Simulation summary

* ScLiO2 (space group Pnma): r²SCAN shear modulus 84 GPa, Young's modulus 205 GPa
* GaMn2LiGe2 (space group P4mm): r²SCAN shear modulus 32 GPa, Young's modulus 82 GPa